Simulation summary

Task: estimate the r²SCAN result for BaMnO2 in Cmcm.
Answer: highest magnetic moment on any atom 2.52 μB, volume magnetization μ_0M 0.00 T, absolute spin polarisation at the Fermi level 0.0 % and energy advantage of parallel spin alignment over the best alternative arrangement -66 meV per magnetic atom

Q: What does r2SCAN+U give for GeVCl4 in No. 24?
A: The highest magnetic moment on any atom is 2.49 μB, the volume magnetization μ_0M is 0.00 T and the energy advantage of parallel spin alignment over the best alternative arrangement is -11.2 meV per magnetic atom.